Compound  Space group  Method  Volume per atom [A^3/atom]
Ca$_{2}$Au$_{4}$ZnGe$_{3}$  P$\bar{4}$m2  r2SCAN  20
AgAuCl$_{6}$  C2/m  r2SCAN+rVV10  27
Ba2Nb15O32  R-3  r2SCAN  13
Ag$_{3}$Sc$_{2}$GeSe$_{6}$  C2/m  r2SCAN  22
Ni$_{4}$AgZn$_{5}$  P4/mmm  r2SCAN  12
AgHgPS$_{3}$  Cc  r2SCAN  22
Sr2Au3ZnIn4  P-4m2  r2SCAN  25
Sr$_{8}$PtGa$_{2}$  C2/m  r2SCAN+rVV10  42
AmTa2O7  C2/m  r2SCAN  12
Ba$_{2}$AgPaS$_{5}$  Cmc2$_{1}$  r2SCAN+rVV10  26
Ba$_{2}$AmZrO$_{6}$  P4/mmm  r2SCAN  16
Y2GeAs  Cmcm  r2SCAN  24
CaZn$_{2}$Al$_{2}$  P4/nmm  r2SCAN  19
Ba$_{2}$Pt$_{2}$InSn$_{3}$  Cm  r2SCAN  27
Hg$_{2}$TaBr$_{5}$  I4mm  r2SCAN+rVV10  33
RbAcHgSe3  P21/m  r2SCAN+rVV10  31
Rb2ScInTe4  I-42m  r2SCAN+rVV10  36
Mg$_{2}$Pd$_{5}$ZnSi$_{2}$  P4/mbm  r2SCAN  15
TlPbInCl$_{6}$  P312  r2SCAN+rVV10  32
CrFe$_{3}$  Cmmm  r2SCAN  12
Y$_{3}$Co$_{4}$  Immm  r2SCAN  19
Ca$_{2}$AuGa$_{3}$  Cm  r2SCAN  21
Sc2Zr5In  Amm2  r2SCAN  23
Y$_{5}$TeS$_{4}$  C2/m  r2SCAN  23
TlYSeS  P$\bar{6}$m2  r2SCAN+rVV10  27
YRhZnSi$_{2}$  I$\bar{4}$m2  r2SCAN  16
Y$_{6}$Ag$_{2}$C  P2$_{1}$/c  r2SCAN  26
BaMoF$_{7}$  P2$_{1}$/c  r2SCAN+U  15
LaZrNi$_{2}$P$_{2}$  P$\bar{3}$m1  r2SCAN  17
C14H12F2N6O2S  P-1  r2SCAN+rVV10  10
NbNi$_{14}$Sn  P4/mmm  r2SCAN  11
Mg3Ni2Sn  Fd-3m  r2SCAN  17